Computed values

r2SCAN gives monoclinic Hf0.5Zr0.5O2, space group P21/c, with Ga on 6.25% and P on 6.25% of cation sites (stress-free, Hf14Zr14Ga2P2O64 SQS supercell, one configuration) (remark: not checked against measurements) a pseudocubic lattice parameter, shortest axis of 5.100 Å, a bpc (apc ≤ bpc ≤ cpc) of 5.158 Å and a longest pseudocubic lattice parameter of 5.364 Å.

r2SCAN predicts that gadolinium-doped Hf0.5Zr0.5O2 in the polar Pca2_1 phase, Gd on 12.5% of cation sites with compensating V_O on 3.12% of O sites (coherent with the (111) plane of the polar phase at 0% biaxial strain, in its own most stable orientation, one SQS supercell (Hf14Zr14Gd4O62)) (remark: not checked against measurements) has a pseudocubic lattice parameter, shortest axis of 5.107 Å, a bpc (apc ≤ bpc ≤ cpc) of 5.158 Å and a longest pseudocubic lattice parameter of 5.278 Å.

r2SCAN gives non-polar orthorhombic (Pbcn) Hf0.5Zr0.5O2 with Ca on 3.12% of the cation sites and Ta on 6.25% of the cation sites (stress-free, one quasi-random Zr15Hf14Ta2CaO64 cell) (remark: not checked against measurements) a pseudocubic lattice parameter, shortest axis of 4.940 Å, a bpc (apc ≤ bpc ≤ cpc) of 5.232 Å and a longest pseudocubic lattice parameter of 5.744 Å.

r²SCAN+rVV10 predicts that tetragonal P42/nmc Hf0.5Zr0.5O2 with Al and V substituting 9.38% and 9.38% of the cations, respectively (stress-free, Hf13Zr13Al3V3O64 SQS supercell, one configuration) (remark: not checked against measurements; the tetragonal cell is distorted, and is tetragonal only on average) has a pseudocubic lattice parameter, shortest axis of 5.014 Å, a bpc (apc ≤ bpc ≤ cpc) of 5.031 Å and a longest pseudocubic lattice parameter of 5.250 Å.

LDA gives polar orthorhombic (Pca21) HfO2 with Ti on 6.25% of the cation sites (clamped to the polar phase's (111) plane at -2% biaxial strain, in its own lowest orientation, one quasi-random Hf30Ti2O64 cell) (remark: not checked against measurements) a pseudocubic lattice parameter, shortest axis of 4.928 Å, a bpc (apc ≤ bpc ≤ cpc) of 4.941 Å and a longest pseudocubic lattice parameter of 5.126 Å.

PBEsol predicts that t-phase ZrO2 (space group P42/nmc) with 6.25 cation% Sn (coherent with the (111) plane of the polar phase at -2% biaxial strain, in its own most stable orientation, one SQS supercell (Zr30Sn2O64)) (remark: not checked against measurements; the tetragonal cell has distorted in this method) has a pseudocubic lattice parameter, shortest axis of 5.141 Å, a bpc (apc ≤ bpc ≤ cpc) of 5.147 Å and a longest pseudocubic lattice parameter of 5.247 Å.

r2SCAN predicts that tetragonal P42/nmc HfO2 with Sc and V substituting 3.12% and 3.12% of the cations, respectively (stress-free, Hf30ScVO64 SQS supercell, one configuration) (remark: not checked against measurements; the tetragonal cell is distorted, and is tetragonal only on average) has a pseudocubic lattice parameter, shortest axis of 5.060 Å, a bpc (apc ≤ bpc ≤ cpc) of 5.082 Å and a longest pseudocubic lattice parameter of 5.215 Å.

PBEsol predicts that monoclinic (P21/c) HfO2 with Al on 3.12% of the cation sites and P on 3.12% of the cation sites (stress-free, one quasi-random Hf30AlPO64 cell) (remark: not checked against measurements) has a pseudocubic lattice parameter, shortest axis of 5.106 Å, a bpc (apc ≤ bpc ≤ cpc) of 5.116 Å and a longest pseudocubic lattice parameter of 5.304 Å.

PBEsol gives tetragonal (P42/nmc) HfO2 with Sr on 3.12% of the cation sites and Ta on 6.25% of the cation sites (stress-free, one quasi-random Hf29Ta2SrO64 cell) (remark: not checked against measurements; the tetragonal cell is distorted, and is tetragonal only on average) a pseudocubic lattice parameter, shortest axis of 5.083 Å, a bpc (apc ≤ bpc ≤ cpc) of 5.086 Å and a longest pseudocubic lattice parameter of 5.137 Å.

r²SCAN+rVV10 predicts that zinc-doped ZrO2 in the polar Pca2_1 phase, Zn on 3.12% of cation sites with compensating V_O on 1.56% of O sites (coherent with the (111) plane of the polar phase at 0% biaxial strain, in its own most stable orientation, one SQS supercell (Zr31ZnO63)) (remark: not checked against measurements) has a pseudocubic lattice parameter, shortest axis of 5.062 Å, a bpc (apc ≤ bpc ≤ cpc) of 5.092 Å and a longest pseudocubic lattice parameter of 5.270 Å.

PBEsol gives the antipolar Pbca phase of HfO2 with In substituted on 6.25% of the cation sites and 1.56% of the O sites vacant for charge compensation (coherent with the (111) plane of the polar phase at -2% biaxial strain, in its own most stable orientation, one SQS supercell (Hf30In2O63)) (remark: not checked against measurements) a pseudocubic lattice parameter, shortest axis of 4.970 Å, a bpc (apc ≤ bpc ≤ cpc) of 5.012 Å and a longest pseudocubic lattice parameter of 5.189 Å.

r²SCAN+rVV10 predicts that antipolar orthorhombic (Pbca) HfO2 with Gd on 12.5% of the cation sites and compensating vacancies on 3.12% of the O sites (clamped to the polar phase's (001) plane at -2% biaxial strain, in its own lowest orientation, one quasi-random Hf28Gd4O62 cell) (remark: not checked against measurements) has a pseudocubic lattice parameter, shortest axis of 4.964 Å, a bpc (apc ≤ bpc ≤ cpc) of 5.151 Å and a longest pseudocubic lattice parameter of 5.280 Å.

r²SCAN+rVV10 predicts that AFE Pbca ZrO2 containing substitutional N (3.12% of anion sites) and compensating O vacancies (1.56% of O sites) (Zr32O61N2 cell, energetically most favorable orientation of this phase when held to the polar phase's (001) plane at -2% equibiaxial strain) (remark: not checked against measurements) has a pseudocubic lattice parameter, shortest axis of 4.963 Å, a bpc (apc ≤ bpc ≤ cpc) of 5.161 Å and a longest pseudocubic lattice parameter of 5.272 Å.

PBEsol predicts that antipolar orthorhombic (Pbca) ZrO2 with Ba on 6.25% of the cation sites and compensating vacancies on 3.12% of the O sites (clamped to the polar phase's (001) plane at 0% biaxial strain, in its own lowest orientation, one quasi-random Zr30Ba2O62 cell) (remark: not checked against measurements) has a pseudocubic lattice parameter, shortest axis of 5.049 Å, a bpc (apc ≤ bpc ≤ cpc) of 5.132 Å and a longest pseudocubic lattice parameter of 5.299 Å.

r²SCAN+rVV10 gives antipolar orthorhombic Pbca HfO2 with an uncompensated oxygen-vacancy concentration of 3.12% of O sites (Hf32O62 cell, energetically most favorable orientation of this phase when held to the polar phase's (111) plane at 0% equibiaxial strain) (remark: not checked against measurements) a pseudocubic lattice parameter, shortest axis of 4.999 Å, a bpc (apc ≤ bpc ≤ cpc) of 5.027 Å and a longest pseudocubic lattice parameter of 5.224 Å.

r²SCAN+rVV10 gives Mg/Mo-codoped ZrO2 in the antipolar Pbca phase, 3.12 cation% Mg and 3.12 cation% Mo (stress-free, Zr30MgMoO64 SQS supercell, one configuration) (remark: not checked against measurements) a pseudocubic lattice parameter, shortest axis of 5.023 Å, a bpc (apc ≤ bpc ≤ cpc) of 5.077 Å and a longest pseudocubic lattice parameter of 5.248 Å.

LDA predicts that polar orthorhombic (Pca21) HfO2 with Ba on 6.25% of the cation sites and compensating vacancies on 3.12% of the O sites (clamped to the polar phase's (001) plane at 0% biaxial strain, in its own lowest orientation, one quasi-random Hf30Ba2O62 cell) (remark: not checked against measurements) has a pseudocubic lattice parameter, shortest axis of 4.973 Å, a bpc (apc ≤ bpc ≤ cpc) of 5.054 Å and a longest pseudocubic lattice parameter of 5.226 Å.

r2SCAN predicts that tetragonal P42/nmc HfO2 with Sc and Mo substituting 12.5% and 6.25% of the cations, respectively (stress-free, Hf26Sc4Mo2O64 SQS supercell, one configuration) (remark: not checked against measurements; the tetragonal cell is distorted, and is tetragonal only on average) has a pseudocubic lattice parameter, shortest axis of 5.057 Å, a bpc (apc ≤ bpc ≤ cpc) of 5.079 Å and a longest pseudocubic lattice parameter of 5.181 Å.

LDA predicts that Y/W-codoped ZrO2 in the antipolar Pbca phase, 6.25 cation% Y and 3.12 cation% W (stress-free, Zr29Y2WO64 SQS supercell, one configuration) (remark: not checked against measurements) has a pseudocubic lattice parameter, shortest axis of 4.998 Å, a bpc (apc ≤ bpc ≤ cpc) of 5.042 Å and a longest pseudocubic lattice parameter of 5.217 Å.

r2SCAN gives Y/Ta-codoped HfO2 in the antipolar Pbca phase, 6.25 cation% Y and 6.25 cation% Ta (coherent with the (001) plane of the polar phase at +2% biaxial strain, in its own most stable orientation, one SQS supercell (Hf28Y2Ta2O64)) (remark: not checked against measurements) a pseudocubic lattice parameter, shortest axis of 4.942 Å, a bpc (apc ≤ bpc ≤ cpc) of 5.143 Å and a longest pseudocubic lattice parameter of 5.360 Å.

LDA gives the antipolar Pbca phase of Hf0.5Zr0.5O2 with Zn substituted on 3.12% of the cation sites and 1.56% of the O sites vacant for charge compensation (coherent with the (001) plane of the polar phase at -2% biaxial strain, in its own most stable orientation, one SQS supercell (Zr16Hf15ZnO63)) (remark: not checked against measurements) a pseudocubic lattice parameter, shortest axis of 4.895 Å, a bpc (apc ≤ bpc ≤ cpc) of 5.086 Å and a longest pseudocubic lattice parameter of 5.196 Å.

r²SCAN+rVV10 gives polar orthorhombic (Pca21) HfO2 with Ti on 12.5% of the cation sites (clamped to the polar phase's (001) plane at +2% biaxial strain, in its own lowest orientation, one quasi-random Hf28Ti4O64 cell) (remark: not checked against measurements) a pseudocubic lattice parameter, shortest axis of 4.939 Å, a bpc (apc ≤ bpc ≤ cpc) of 5.077 Å and a longest pseudocubic lattice parameter of 5.316 Å.

LDA predicts that orthorhombic antipolar Hf0.75Zr0.25O2 (space group No. 61, Pbca) containing silicon on 3.12% of its cation sites (stress-free, Hf23Zr8SiO64 SQS supercell, one configuration) (remark: not checked against measurements) has a pseudocubic lattice parameter, shortest axis of 4.948 Å, a bpc (apc ≤ bpc ≤ cpc) of 5.006 Å and a longest pseudocubic lattice parameter of 5.169 Å.

r²SCAN+rVV10 predicts that polar orthorhombic (Pca21) Hf0.5Zr0.5O2 with Mg on 6.25% of the cation sites and compensating vacancies on 3.12% of the O sites (clamped to the polar phase's (001) plane at -2% biaxial strain, in its own lowest orientation, one quasi-random Hf15Zr15Mg2O62 cell) (remark: not checked against measurements) has a pseudocubic lattice parameter, shortest axis of 4.944 Å, a bpc (apc ≤ bpc ≤ cpc) of 5.116 Å and a longest pseudocubic lattice parameter of 5.253 Å.